Rb2NiOsO6 (space group P-3m1, trigonal) was studied in r2SCAN+U, where its Ni-site μ_spin magnitude (incl. SOC) equals 1.57 Bohr magnetons.